Relaxed structures from a DFT study of Ga on Al's site next to N on O's site in Al2O3 (C2/m)

They can include metastable forms and reference structures, such as a clean host or a free molecule. Learned potentials proposed many of the starting structures, and made any amorphous part.

A periodic cell (Al75GaNO113, charge +1), relaxed in HSE06:
190
Lattice="1.3653 11.6324 -5.4461 -10.4372 5.8162 -5.4461 3.1706 7.2702 10.8922" pbc="T T T"
Al -8.386 14.539 -9.276
Al -8.415 17.454 -9.275
O -8.02 11.633 -7.567
O -7.999 14.544 -7.569
O -7.995 17.462 -7.575
Al -5.209 13.114 -7.057
Al -5.203 16.005 -7.056
O -4.263 14.557 -6.771
O -4.228 11.704 -6.744
Al -8.375 10.193 -6.449
Al -8.327 13.093 -6.434
Al -2.425 14.552 -6.444
Al -8.315 16.001 -6.439
O -6.595 10.191 -5.764
O -0.579 11.638 -5.817
O -6.5 13.084 -5.809
O -6.492 16 -5.81
O -6.491 18.912 -5.816
O -8.553 8.72 -5.067
O -2.5 10.212 -5.061
O -8.506 11.643 -5.059
O -2.575 13.095 -5.073
O -8.481 14.544 -5.076
O -2.59 16.003 -5.085
O -4.648 8.717 -4.693
Al -6.66 5.808 -4.457
Al -6.796 8.727 -4.504
Al -6.648 20.357 -4.45
Al -0.707 10.189 -4.434
Al -6.671 11.642 -4.446
Al -0.761 13.092 -4.445
Al -6.656 14.546 -4.447
Al -6.649 17.45 -4.448
O -4.808 11.637 -4.153
O 1.11 10.175 -4.118
O 1.069 13.08 -4.118
O -4.816 14.549 -4.126
O -4.808 17.454 -4.125
Al -3.804 7.202 -3.894
Al -3.809 10.244 -3.894
Al -3.881 13.103 -3.841
Al -3.877 16 -3.83
O -6.959 4.37 -3.32
O -6.871 7.312 -3.337
O -1.037 8.721 -3.32
O -6.877 10.138 -3.324
O -1.056 11.635 -3.307
O -6.958 13.082 -3.312
O -1.07 14.546 -3.309
O -6.963 15.997 -3.314
O -6.962 18.906 -3.315
O -6.964 21.808 -3.312
O -3.53 7.312 -2.188
O -3.53 10.144 -2.188
O -3.48 4.377 -2.139
O -3.481 13.081 -2.132
O -3.467 15.986 -2.124
O -3.462 18.897 -2.133
Al -0.686 2.908 -1.614
Al -0.667 5.824 -1.609
Al -6.56 7.281 -1.606
Al -0.648 8.731 -1.612
Al -6.557 10.182 -1.598
Al -0.652 11.638 -1.604
Al -6.567 13.091 -1.604
Al -0.67 14.541 -1.602
Al -6.56 15.993 -1.608
Al -0.669 17.446 -1.617
Al -6.54 18.893 -1.614
Al -6.528 21.804 -1.616
O 0.247 4.363 -1.315
O -5.633 5.825 -1.33
O 0.274 7.273 -1.317
O -5.622 8.729 -1.334
O 0.285 10.185 -1.321
O -5.628 11.638 -1.322
O 0.275 13.093 -1.315
O -5.627 14.539 -1.317
O 0.265 15.995 -1.311
O -5.612 17.439 -1.323
O -5.607 20.347 -1.325
Al -3.802 5.824 -1.006
Al -3.794 8.729 -0.998
Al -3.793 11.632 -1.003
Al 2.114 13.092 -0.988
Al -3.791 14.538 -0.987
Al -3.779 17.444 -0.993
Al -3.772 20.351 -1
O -1.968 2.921 -0.362
O -1.978 5.841 -0.387
O -1.966 8.732 -0.392
O -7.859 10.177 -0.367
O -1.966 11.622 -0.383
O -7.861 13.081 -0.364
O -1.952 17.441 -0.361
O -1.955 14.534 -0.343
O -3.953 7.279 0.34
O -3.948 10.183 0.341
O 1.96 11.637 0.366
O -3.937 13.094 0.38
O 1.953 14.543 0.374
O -3.94 15.981 0.38
O -3.931 18.893 0.368
O -3.934 21.81 0.362
Al -2.139 4.369 0.994
Al -2.124 7.276 0.983
Al -2.114 10.181 0.982
Al -8.017 11.629 0.994
Al -2.111 13.09 1.01
Al -2.112 15.987 0.991
Al -2.103 18.907 0.989
O -0.308 4.38 1.326
O -0.292 7.282 1.319
O -6.17 8.726 1.315
O -0.277 10.179 1.315
O -6.176 11.627 1.318
O -0.274 13.081 1.325
O -6.18 14.535 1.325
O -6.166 17.445 1.323
O -0.27 18.901 1.329
O -6.145 20.353 1.323
O -0.282 15.993 1.358
Al 0.596 2.916 1.626
Al 0.633 5.828 1.618
Al -5.234 7.272 1.607
Al 0.658 8.727 1.609
Al -5.232 10.178 1.605
Al 0.665 11.628 1.607
Al -5.246 13.081 1.608
Al 0.657 14.537 1.617
Al -5.243 15.988 1.617
Al 0.661 17.446 1.615
Al -5.222 18.894 1.612
O -2.445 5.825 2.122
O -2.44 8.73 2.115
O -2.429 11.632 2.124
O -2.418 17.433 2.119
O -2.432 20.356 2.128
O -2.379 14.568 2.188
O 1.057 2.914 3.315
O 1.062 5.81 3.316
O 1.065 8.717 3.313
O -4.831 10.177 3.311
O 1.065 11.626 3.313
O -4.846 13.084 3.315
O 1.003 14.559 3.338
O -4.863 15.996 3.331
O 1.001 17.424 3.339
O 1.081 20.369 3.314
Al -2.028 8.713 3.822
Al -2.026 11.605 3.83
Al -2.067 14.479 3.905
Ga -2.042 17.462 3.888
O -1.094 7.263 4.118
O -1.088 10.161 4.118
O -6.982 11.635 4.123
O -1.092 13.052 4.142
O -7.013 14.542 4.121
Al 0.755 10.168 4.447
Al -5.148 11.626 4.449
Al -5.197 14.527 4.438
Al 0.774 18.922 4.45
Al 0.743 4.364 4.458
Al 0.747 7.268 4.451
Al 0.766 13.067 4.45
Al 0.835 15.989 4.508
N -1.147 15.952 4.692
O -3.315 8.72 5.076
O 2.582 10.172 5.079
O -3.322 11.634 5.076
O 2.603 13.072 5.069
O -3.394 14.527 5.09
O 2.621 15.99 5.08
O 0.587 5.809 5.816
O 0.591 8.72 5.808
O 0.598 11.627 5.81
O -5.32 13.088 5.823
O 0.679 14.495 5.834
Al 2.418 8.72 6.44
Al -3.478 10.176 6.438
Al 2.432 11.625 6.437
Al 2.473 14.524 6.453
O -1.632 13.08 6.736
O -1.641 10.17 6.764
Al -0.702 11.615 7.046
Al -0.698 8.722 7.055
O 2.098 7.261 7.575
O 2.105 10.176 7.57
O 2.126 13.08 7.577
Al 2.51 7.265 9.276

A periodic cell (Al75GaNO113, net moment 1 μB), relaxed in HSE06:
190
Lattice="1.3653 11.6324 -5.4461 -10.4372 5.8162 -5.4461 3.1706 7.2702 10.8922" pbc="T T T"
Al -8.404 14.54 -9.28
Al -8.411 17.451 -9.277
O -8.014 11.631 -7.569
O -8.01 14.542 -7.572
O -8.011 17.452 -7.571
Al -5.208 13.116 -7.062
Al -5.201 16.008 -7.059
O -4.227 11.709 -6.764
O -4.261 14.56 -6.773
Al -8.341 10.181 -6.432
Al -8.326 13.088 -6.436
Al -2.42 14.548 -6.443
Al -8.323 15.996 -6.438
O -6.552 10.195 -5.761
O -0.581 11.641 -5.806
O -6.498 13.093 -5.813
O -6.494 16 -5.814
O -6.494 18.907 -5.812
O -8.497 8.718 -5.07
O -2.553 10.192 -5.069
O -8.498 11.648 -5.07
O -2.571 13.097 -5.075
O -8.483 14.546 -5.077
O -2.579 15.999 -5.084
Al -6.655 5.818 -4.451
Al -6.652 14.541 -4.452
Al -6.65 17.449 -4.451
Al -6.67 8.728 -4.447
Al -0.739 10.185 -4.439
Al -6.664 11.634 -4.44
Al -0.748 13.091 -4.447
Al -6.65 20.357 -4.448
O -4.798 8.726 -4.198
O 1.097 10.178 -4.119
O -4.815 11.63 -4.132
O 1.09 13.088 -4.118
O -4.811 14.539 -4.132
O -4.809 17.448 -4.132
Al -3.868 7.268 -3.855
Al -3.868 10.183 -3.853
Al -3.877 13.085 -3.844
Al -3.876 15.993 -3.843
O -6.965 4.367 -3.319
O -6.958 7.275 -3.315
O -1.051 8.723 -3.315
O -6.968 10.175 -3.302
O -1.054 11.638 -3.31
O -6.965 13.088 -3.315
O -1.058 14.546 -3.314
O -6.961 15.994 -3.318
O -6.957 18.901 -3.319
O -6.956 21.812 -3.316
O -3.472 4.37 -2.134
O -3.483 7.278 -2.144
O -3.483 10.175 -2.143
O -3.477 13.084 -2.136
O -3.477 15.99 -2.137
O -3.473 18.902 -2.139
Al -0.659 5.817 -1.606
Al -6.565 7.276 -1.608
Al -0.658 8.726 -1.609
Al -6.565 10.18 -1.601
Al -0.657 11.634 -1.606
Al -6.566 13.086 -1.609
Al -0.661 14.54 -1.609
Al -6.563 15.993 -1.612
Al -0.661 17.445 -1.617
Al -6.563 18.9 -1.611
Al -6.548 21.81 -1.613
O 0.267 4.36 -1.314
O -5.628 5.825 -1.324
O 0.273 7.272 -1.317
O -5.626 8.727 -1.328
O 0.275 10.18 -1.317
O -5.63 11.634 -1.321
O 0.274 13.088 -1.314
O -5.63 14.538 -1.325
O 0.27 15.994 -1.304
O -5.626 17.446 -1.327
O -5.626 20.353 -1.326
Al -3.788 5.822 -1.003
Al -3.787 8.726 -1.002
Al -3.79 11.631 -1.003
Al 2.113 13.088 -0.989
Al -3.792 14.538 -1.002
Al -3.788 17.447 -1.006
Al -3.789 20.354 -1.001
O -1.955 2.917 -0.363
O -1.959 5.823 -0.37
O -1.958 8.727 -0.372
O -7.86 10.179 -0.361
O -1.958 11.63 -0.37
O -7.858 13.083 -0.364
O -1.956 14.539 -0.369
O -1.958 17.445 -0.383
O -3.949 18.911 0.348
O -3.946 7.272 0.357
O -3.946 10.176 0.357
O 1.955 11.636 0.37
O -3.946 13.08 0.359
O 1.953 14.544 0.374
O -3.95 15.985 0.353
O -3.945 21.811 0.363
Al -2.117 4.364 0.992
Al -2.117 7.271 0.99
Al -2.116 10.175 0.989
Al -8.013 11.633 0.997
Al -2.117 13.078 0.987
Al -2.125 15.987 0.978
Al -2.116 18.915 0.972
O -0.279 4.367 1.328
O -0.281 7.277 1.326
O -6.173 8.725 1.315
O -0.276 10.18 1.323
O -6.171 11.632 1.321
O -0.277 13.087 1.328
O -6.169 14.539 1.323
O -6.163 17.445 1.323
O -0.277 18.902 1.328
O -6.164 20.353 1.326
O -0.288 15.995 1.369
Al 0.651 2.912 1.62
Al 0.651 5.823 1.619
Al -5.24 7.27 1.603
Al 0.661 8.727 1.613
Al -5.236 10.178 1.607
Al 0.661 11.633 1.615
Al -5.235 13.085 1.61
Al 0.664 14.538 1.624
Al -5.23 15.992 1.615
Al 0.665 17.452 1.62
Al -5.226 18.898 1.612
O -2.427 5.817 2.125
O -2.433 8.723 2.125
O -2.434 11.624 2.125
O -2.447 14.528 2.116
O -2.478 17.461 2.062
O -2.436 20.363 2.122
O 1.055 2.911 3.324
O 1.056 5.816 3.323
O 1.064 8.72 3.319
O -4.841 10.177 3.314
O 1.067 11.625 3.319
O -4.837 13.087 3.318
O 1.106 14.524 3.318
O -4.842 15.995 3.326
O 1.095 17.459 3.319
O 1.085 20.371 3.315
Al -2.028 8.713 3.829
Al -2.03 11.602 3.831
Al -2.081 14.47 3.828
Ga -2.047 17.466 3.831
O -1.092 7.264 4.126
O -1.089 10.16 4.123
O -6.99 11.636 4.124
O -1.095 13.049 4.117
O -6.998 14.541 4.125
N -1.052 15.939 4.161
Al 0.747 4.363 4.46
Al 0.748 7.27 4.457
Al 0.752 10.174 4.455
Al -5.153 11.631 4.452
Al 0.751 13.08 4.455
Al -5.167 14.539 4.458
Al 0.821 15.991 4.463
Al 0.766 18.913 4.453
O -3.321 8.722 5.074
O 2.583 10.173 5.081
O -3.323 11.625 5.077
O 2.591 13.074 5.086
O -3.348 14.523 5.089
O 2.605 15.994 5.088
O 0.588 5.814 5.819
O 0.592 8.721 5.815
O 0.594 11.626 5.814
O -5.317 13.081 5.816
O 0.623 14.519 5.826
Al 2.427 8.724 6.442
Al -3.481 10.183 6.437
Al 2.431 11.63 6.441
Al 2.437 14.529 6.453
O -1.64 10.178 6.767
O -1.64 13.087 6.759
Al -0.702 8.726 7.061
Al -0.704 11.633 7.053
O 2.115 7.27 7.574
O 2.117 10.178 7.574
O 2.122 13.078 7.581
Al 2.508 7.27 9.281
Al 2.504 10.178 9.281

A periodic cell (Al75GaNO113, charge -1), relaxed in HSE06:
190
Lattice="1.3653 11.6324 -5.4461 -10.4372 5.8162 -5.4461 3.1706 7.2702 10.8922" pbc="T T T"
Al -8.417 14.542 -9.28
Al -8.416 17.448 -9.282
O -8.047 11.659 -7.594
O -8.027 14.55 -7.576
O -8.02 17.45 -7.574
Al -5.197 13.096 -7.055
Al -5.192 16.002 -7.06
O -4.194 11.699 -6.786
O -4.25 14.554 -6.777
Al -8.28 10.178 -6.446
Al -8.329 13.084 -6.432
Al -2.411 14.543 -6.443
Al -8.328 15.994 -6.44
O -0.591 11.63 -5.807
O -6.496 13.134 -5.827
O -6.49 16.008 -5.82
O -6.491 18.905 -5.819
N -6.542 10.178 -5.746
O -8.53 8.655 -5.07
O -2.578 10.177 -5.081
O -8.529 11.703 -5.071
O -2.565 13.104 -5.076
O -8.487 14.565 -5.079
O -2.573 16.001 -5.083
Al -6.649 5.831 -4.459
Al -6.66 8.772 -4.471
Al -6.659 11.585 -4.472
Al -6.647 14.525 -4.463
Al -6.646 17.443 -4.462
Al -6.652 20.353 -4.452
Al -0.758 10.18 -4.449
Al -0.752 13.09 -4.447
O -4.797 8.712 -4.093
O 1.082 10.179 -4.123
O -4.797 11.645 -4.094
O 1.072 13.079 -4.108
O -4.801 14.543 -4.13
O -4.805 17.448 -4.132
Al -3.867 7.267 -3.833
Al -3.884 10.179 -3.842
Al -3.866 13.09 -3.834
Al -3.87 15.995 -3.842
O -6.957 4.368 -3.32
O -6.957 7.275 -3.324
O -1.066 8.725 -3.316
O -1.074 11.634 -3.313
O -6.957 13.082 -3.327
O -1.064 14.547 -3.313
O -6.956 15.991 -3.326
O -6.956 18.895 -3.323
O -6.964 21.805 -3.315
O -7.021 10.179 -3.25
O -3.465 4.366 -2.131
O -3.462 7.267 -2.124
O -3.471 10.181 -2.127
O -3.466 13.094 -2.123
O -3.475 15.994 -2.135
O -3.478 18.904 -2.136
Al -0.642 5.815 -1.604
Al -6.561 7.277 -1.624
Al -0.671 8.731 -1.61
Al -6.561 10.179 -1.584
Al -0.671 11.636 -1.61
Al -6.565 13.079 -1.625
Al -0.664 14.544 -1.608
Al -6.561 15.988 -1.62
Al -0.659 17.452 -1.616
Al -6.565 18.895 -1.615
Al -6.568 21.803 -1.61
O 0.286 4.361 -1.315
O -5.622 5.824 -1.324
O 0.261 7.286 -1.319
O -5.622 8.724 -1.304
O 0.263 10.185 -1.319
O -5.624 11.635 -1.304
O 0.264 13.087 -1.314
O -5.628 14.534 -1.33
O 0.269 15.997 -1.316
O -5.626 17.443 -1.332
O -5.632 20.35 -1.327
Al -3.779 5.818 -0.996
Al -3.786 8.727 -0.999
Al -3.787 11.635 -0.997
Al 2.109 13.086 -0.992
Al -3.79 14.543 -0.995
Al -3.784 17.448 -1.001
Al -3.792 20.354 -0.994
O -1.945 2.918 -0.363
O -1.949 5.819 -0.365
O -1.961 8.732 -0.362
O -7.864 10.177 -0.351
O -1.959 11.635 -0.361
O -7.859 13.081 -0.374
O -1.956 14.542 -0.364
O -1.958 17.451 -0.389
O -3.942 7.271 0.368
O -3.946 10.181 0.371
O 1.954 11.637 0.367
O -3.945 13.086 0.371
O 1.955 14.536 0.372
O -3.949 15.988 0.353
O -3.95 18.909 0.353
O -3.95 21.808 0.368
Al -2.108 4.365 0.992
Al -2.117 7.275 0.995
Al -2.119 10.181 0.997
Al -8.02 11.627 0.995
Al -2.118 13.089 1
Al -2.111 15.992 0.991
Al -2.111 18.908 0.99
O -0.278 4.365 1.336
O -0.291 7.284 1.337
O -6.176 8.725 1.323
O -0.278 10.182 1.326
O -6.179 11.627 1.323
O -0.275 13.087 1.328
O -6.177 14.531 1.302
O -0.267 15.989 1.32
O -6.169 17.447 1.303
O -0.265 18.908 1.317
O -6.18 20.362 1.306
Al 0.65 2.902 1.617
Al 0.652 5.827 1.616
Al -5.24 7.271 1.605
Al 0.661 8.727 1.609
Al -5.24 10.177 1.614
Al 0.662 11.633 1.612
Al -5.244 13.082 1.612
Al 0.666 14.538 1.62
Al -5.244 15.987 1.6
Al 0.656 17.448 1.617
Al -5.244 18.907 1.6
O -2.429 5.819 2.127
O -2.437 8.73 2.133
O -2.43 11.633 2.133
O -2.429 14.539 2.129
O -2.423 17.45 2.069
O -2.426 20.362 2.125
O 1.039 2.905 3.327
O 1.041 5.82 3.326
O 1.061 8.724 3.317
O -4.847 10.175 3.321
O 1.068 11.627 3.317
O -4.856 13.075 3.318
O 1.104 14.523 3.315
O -4.876 15.966 3.299
O 1.089 17.448 3.314
O 1.106 20.372 3.312
Al -2.029 8.727 3.836
Al -2.027 11.631 3.839
Al -2.028 14.535 3.841
Ga -2.074 17.45 3.885
O -1.094 7.275 4.126
O -1.089 10.177 4.125
O -7.002 11.624 4.126
O -1.082 13.077 4.119
O -7.007 14.524 4.126
O -1.023 15.93 4.108
Al 0.766 15.989 4.447
Al 0.765 18.908 4.446
Al 0.744 4.362 4.453
Al 0.747 7.27 4.454
Al 0.753 10.176 4.452
Al -5.159 11.632 4.458
Al 0.755 13.083 4.454
Al -5.16 14.542 4.462
O -3.323 8.725 5.078
O 2.583 10.173 5.073
O -3.322 11.62 5.079
O 2.586 13.074 5.081
O -3.326 14.493 5.069
O 2.581 15.99 5.084
O 0.587 5.816 5.818
O 0.595 8.725 5.812
O 0.597 11.624 5.814
O -5.319 13.064 5.816
O 0.606 14.521 5.82
Al 2.426 8.72 6.437
Al -3.48 10.183 6.442
Al 2.43 11.63 6.441
Al 2.422 14.537 6.446
O -1.634 10.177 6.768
O -1.631 13.083 6.766
Al -0.695 8.726 7.063
Al -0.7 11.631 7.057
O 2.111 7.266 7.57
O 2.126 10.177 7.574
O 2.124 13.081 7.58
Al 2.501 7.262 9.279
Al 2.526 10.178 9.285

A periodic cell (Al75GaNO113, charge +1), relaxed in DD-r2SCAN (33.2% exact exchange):
190
Lattice="1.3586 11.5454 -5.41 -10.3475 5.7727 -5.41 3.1359 7.2159 10.82" pbc="T T T"
Al -8.305 14.429 -9.213
Al -8.334 17.322 -9.212
O -7.941 11.544 -7.515
O -7.921 14.434 -7.517
O -7.917 17.33 -7.524
Al -5.161 13.014 -7.008
Al -5.157 15.883 -7.007
O -4.188 11.613 -6.699
O -4.22 14.447 -6.726
Al -8.297 10.115 -6.403
Al -8.251 12.994 -6.389
Al -2.398 14.441 -6.398
Al -8.239 15.88 -6.394
O -0.567 11.549 -5.774
O -6.439 12.984 -5.766
O -6.432 15.879 -5.767
O -6.43 18.769 -5.772
O -6.533 10.114 -5.723
O -2.564 15.882 -5.051
O -8.476 8.653 -5.033
O -2.476 10.133 -5.027
O -8.432 11.554 -5.025
O -2.549 12.995 -5.04
O -8.407 14.434 -5.042
O -4.608 8.651 -4.659
Al -6.73 8.66 -4.473
Al -6.601 5.763 -4.425
Al -0.698 10.111 -4.403
Al -6.612 11.554 -4.415
Al -0.75 12.993 -4.414
Al -6.597 14.436 -4.415
Al -6.591 17.319 -4.416
Al -6.59 20.204 -4.418
O 1.105 10.097 -4.086
O -4.765 11.548 -4.123
O 1.065 12.981 -4.087
O -4.772 14.439 -4.095
O -4.765 17.322 -4.094
Al -3.768 7.149 -3.866
Al -3.774 10.164 -3.866
Al -3.841 13.004 -3.813
Al -3.837 15.879 -3.803
O -6.902 4.335 -3.295
O -6.813 7.256 -3.313
O -1.028 8.655 -3.295
O -6.819 10.06 -3.3
O -1.047 11.546 -3.283
O -6.901 12.983 -3.287
O -1.061 14.436 -3.285
O -6.906 15.876 -3.289
O -6.906 18.764 -3.29
O -6.908 21.644 -3.287
O -3.496 7.255 -2.172
O -3.495 10.067 -2.171
O -3.444 4.343 -2.124
O -3.446 12.981 -2.117
O -3.431 15.865 -2.109
O -3.425 18.754 -2.117
Al -0.68 2.885 -1.602
Al -0.661 5.778 -1.596
Al -6.507 7.224 -1.593
Al -0.643 8.664 -1.599
Al -6.504 10.104 -1.585
Al -0.646 11.549 -1.591
Al -6.514 12.992 -1.591
Al -0.664 14.431 -1.59
Al -6.506 15.872 -1.596
Al -0.664 17.314 -1.605
Al -6.487 18.751 -1.601
Al -6.474 21.64 -1.603
O 0.249 4.328 -1.306
O -5.584 5.779 -1.321
O 0.277 7.217 -1.309
O -5.574 8.662 -1.323
O 0.286 10.107 -1.312
O -5.579 11.55 -1.313
O 0.277 12.994 -1.306
O -5.577 14.429 -1.308
O 0.268 15.873 -1.303
O -5.563 17.307 -1.313
O -5.557 20.194 -1.315
Al -3.767 5.78 -0.998
Al -3.76 8.662 -0.989
Al -3.759 11.544 -0.994
Al 2.101 12.992 -0.979
Al -3.756 14.427 -0.979
Al -3.745 17.312 -0.984
Al -3.738 20.197 -0.99
O -1.949 2.897 -0.355
O -1.959 5.795 -0.38
O -1.947 8.665 -0.385
O -7.792 10.1 -0.36
O -1.947 11.533 -0.377
O -7.794 12.981 -0.357
O -1.933 17.308 -0.355
O -1.936 14.424 -0.338
O -3.921 7.223 0.338
O -3.916 10.105 0.339
O 1.944 11.549 0.363
O -3.905 12.994 0.377
O 1.937 14.433 0.371
O -3.907 15.86 0.377
O -3.899 18.75 0.365
O -3.902 21.645 0.359
Al -2.121 4.334 0.989
Al -2.107 7.22 0.978
Al -2.097 10.103 0.977
Al -7.952 11.54 0.989
Al -2.094 12.99 1.004
Al -2.095 15.866 0.985
Al -2.086 18.763 0.984
O -0.305 4.345 1.321
O -0.29 7.226 1.314
O -6.12 8.659 1.311
O -0.275 10.101 1.31
O -6.126 11.538 1.314
O -0.272 12.982 1.32
O -6.13 14.425 1.321
O -6.116 17.313 1.318
O -0.268 18.758 1.324
O -6.095 20.199 1.319
O -0.28 15.872 1.352
Al 0.596 2.893 1.617
Al 0.631 5.783 1.609
Al -5.188 7.216 1.599
Al 0.656 8.66 1.6
Al -5.186 10.1 1.597
Al 0.663 11.539 1.599
Al -5.2 12.982 1.6
Al 0.655 14.426 1.608
Al -5.196 15.867 1.608
Al 0.659 17.314 1.607
Al -5.176 18.751 1.604
O -2.429 5.78 2.11
O -2.425 8.663 2.103
O -2.414 11.543 2.113
O -2.401 17.3 2.108
O -2.416 20.201 2.116
O -2.365 14.457 2.174
O 1.053 2.89 3.294
O 1.058 5.765 3.296
O 1.06 8.65 3.293
O -4.788 10.099 3.291
O 1.06 11.538 3.292
O -4.802 12.985 3.294
O 0.998 14.448 3.318
O -4.818 15.875 3.31
O 0.995 17.292 3.319
O 1.075 20.215 3.294
Al -2.016 8.646 3.799
Al -2.014 11.516 3.807
Al -2.057 14.367 3.878
Ga -2.034 17.333 3.863
O -1.085 7.206 4.091
O -1.079 10.083 4.091
O -6.925 11.547 4.096
O -1.084 12.953 4.114
O -6.956 14.432 4.094
Al 0.736 4.329 4.431
Al 0.74 7.212 4.424
Al 0.748 10.091 4.42
Al -5.106 11.538 4.423
Al 0.758 12.968 4.424
Al -5.154 14.417 4.412
Al 0.765 18.779 4.423
Al 0.828 15.868 4.481
N -1.144 15.833 4.658
O -3.288 8.653 5.047
O 2.56 10.095 5.049
O -3.296 11.545 5.046
O 2.58 12.973 5.04
O -3.367 14.415 5.06
O 2.599 15.869 5.051
O 0.577 5.764 5.778
O 0.582 8.653 5.77
O 0.589 11.539 5.772
O -5.281 12.988 5.785
O 0.668 14.386 5.795
Al 2.394 8.653 6.399
Al -3.454 10.097 6.396
Al 2.408 11.536 6.396
Al 2.448 14.414 6.413
O -1.632 10.093 6.723
O -1.624 12.98 6.694
Al -0.693 8.655 7.011
Al -0.697 11.527 7.001
O 2.071 7.205 7.528
O 2.079 10.098 7.522
O 2.1 12.981 7.529
Al 2.481 7.209 9.217

A periodic cell (Al75GaNO113, net moment 1 μB), relaxed in DD-r2SCAN (33.2% exact exchange):
190
Lattice="1.3586 11.5454 -5.41 -10.3475 5.7727 -5.41 3.1359 7.2159 10.82" pbc="T T T"
Al -8.325 14.43 -9.217
Al -8.332 17.319 -9.215
O -7.936 11.543 -7.518
O -7.934 14.432 -7.521
O -7.935 17.321 -7.521
Al -5.162 13.017 -7.014
Al -5.156 15.887 -7.011
O -4.189 11.619 -6.721
O -4.22 14.45 -6.729
Al -8.267 10.104 -6.387
Al -8.252 12.989 -6.392
Al -2.394 14.438 -6.399
Al -8.249 15.876 -6.394
O -0.571 11.553 -5.764
O -6.439 12.993 -5.771
O -6.435 15.879 -5.772
O -6.435 18.765 -5.771
O -6.492 10.118 -5.721
O -2.556 15.878 -5.051
O -8.425 8.652 -5.038
O -2.531 10.114 -5.038
O -8.426 11.56 -5.038
O -2.548 12.997 -5.043
O -8.411 14.437 -5.045
Al -6.598 5.773 -4.421
Al -6.612 8.662 -4.416
Al -0.731 10.108 -4.409
Al -6.607 11.546 -4.41
Al -0.739 12.992 -4.418
Al -6.595 14.432 -4.422
Al -6.593 17.318 -4.421
Al -6.594 20.204 -4.418
O -4.758 8.66 -4.163
O 1.09 10.101 -4.089
O -4.773 11.542 -4.102
O 1.083 12.989 -4.089
O -4.77 14.429 -4.102
O -4.767 17.317 -4.101
Al -3.831 7.214 -3.827
Al -3.831 10.105 -3.826
Al -3.84 12.986 -3.818
Al -3.838 15.872 -3.816
O -6.91 4.333 -3.296
O -6.904 7.219 -3.291
O -1.044 8.657 -3.291
O -6.914 10.099 -3.279
O -1.048 11.55 -3.287
O -6.911 12.99 -3.291
O -1.051 14.436 -3.291
O -6.906 15.874 -3.295
O -6.902 18.759 -3.295
O -6.901 21.648 -3.292
O -3.438 4.336 -2.119
O -3.448 7.222 -2.129
O -3.448 10.099 -2.127
O -3.443 12.985 -2.122
O -3.442 15.87 -2.123
O -3.438 18.76 -2.124
Al -0.656 5.773 -1.595
Al -6.513 7.221 -1.597
Al -0.655 8.66 -1.597
Al -6.513 10.103 -1.59
Al -0.654 11.546 -1.595
Al -6.514 12.988 -1.598
Al -0.657 14.431 -1.598
Al -6.511 15.873 -1.6
Al -0.657 17.313 -1.605
Al -6.512 18.758 -1.6
Al -6.496 21.647 -1.602
O 0.267 4.327 -1.307
O -5.58 5.78 -1.317
O 0.273 7.217 -1.31
O -5.579 8.661 -1.32
O 0.275 10.103 -1.31
O -5.582 11.546 -1.314
O 0.273 12.989 -1.306
O -5.582 14.429 -1.317
O 0.27 15.873 -1.297
O -5.579 17.315 -1.32
O -5.578 20.2 -1.318
Al -3.755 5.778 -0.995
Al -3.755 8.66 -0.994
Al -3.757 11.543 -0.995
Al 2.097 12.99 -0.981
Al -3.759 14.428 -0.995
Al -3.756 17.316 -0.998
Al -3.757 20.201 -0.993
O -1.938 2.894 -0.358
O -1.941 5.778 -0.364
O -1.94 8.66 -0.366
O -7.794 10.102 -0.356
O -1.94 11.543 -0.365
O -7.793 12.985 -0.359
O -1.939 14.429 -0.364
O -1.94 17.314 -0.378
O -3.92 15.865 0.348
O -3.918 18.769 0.344
O -3.915 7.217 0.354
O -3.915 10.099 0.354
O 1.938 11.548 0.366
O -3.916 12.981 0.354
O 1.935 14.435 0.37
O -3.915 21.647 0.359
Al -2.102 4.331 0.986
Al -2.102 7.216 0.983
Al -2.101 10.098 0.983
Al -7.95 11.545 0.991
Al -2.102 12.979 0.979
Al -2.11 15.868 0.971
Al -2.101 18.773 0.966
O -0.279 4.334 1.322
O -0.28 7.222 1.319
O -6.124 8.659 1.309
O -0.276 10.103 1.317
O -6.123 11.544 1.315
O -0.277 12.989 1.321
O -6.12 14.43 1.317
O -6.115 17.314 1.317
O -0.277 18.76 1.322
O -6.116 20.199 1.32
O -0.288 15.875 1.363
Al 0.648 2.889 1.61
Al 0.647 5.778 1.609
Al -5.195 7.214 1.593
Al 0.658 8.661 1.603
Al -5.192 10.101 1.597
Al 0.657 11.545 1.605
Al -5.19 12.986 1.6
Al 0.66 14.428 1.613
Al -5.186 15.872 1.605
Al 0.66 17.321 1.61
Al -5.181 18.756 1.602
O -2.464 17.33 2.049
O -2.413 5.773 2.112
O -2.419 8.657 2.112
O -2.42 11.536 2.112
O -2.435 14.418 2.101
O -2.422 20.209 2.109
O 1.048 2.888 3.302
O 1.049 5.772 3.302
O 1.057 8.654 3.297
O -4.8 10.101 3.293
O 1.06 11.538 3.297
O -4.795 12.989 3.297
O 1.1 14.415 3.296
O -4.799 15.875 3.305
O 1.088 17.328 3.297
O 1.077 20.217 3.294
Al -2.017 8.647 3.805
Al -2.02 11.514 3.806
Al -2.074 14.36 3.8
Ga -2.043 17.339 3.805
O -1.086 7.209 4.098
O -1.082 10.083 4.095
O -6.935 11.548 4.095
O -1.09 12.951 4.088
O -6.943 14.432 4.097
N -1.051 15.822 4.124
Al 0.738 4.33 4.431
Al 0.739 7.215 4.428
Al 0.744 10.097 4.426
Al -5.113 11.544 4.424
Al 0.742 12.983 4.426
Al -5.127 14.43 4.43
Al 0.812 15.87 4.434
Al 0.756 18.771 4.425
O -3.297 8.657 5.043
O -3.299 11.538 5.046
O 2.559 10.096 5.05
O 2.566 12.976 5.056
O -3.323 14.414 5.059
O 2.582 15.874 5.057
O 0.577 5.77 5.779
O 0.581 8.655 5.775
O 0.583 11.539 5.773
O -5.28 12.982 5.775
O 0.61 14.412 5.785
Al 2.401 8.658 6.4
Al -3.459 10.105 6.395
Al 2.405 11.542 6.398
Al 2.41 14.42 6.411
O -1.633 10.101 6.725
O -1.633 12.989 6.717
Al -0.7 8.659 7.014
Al -0.701 11.545 7.007
O 2.087 7.216 7.526
O 2.088 10.101 7.525
O 2.093 12.98 7.532
Al 2.477 7.215 9.221
Al 2.473 10.101 9.22
